Simulation summary

Crystal; Theory; Static dielectric constant; experiment
NaCl-type NaBr; DFT (PBE); 7.2; static permittivity = 5.99 (NaCl structure)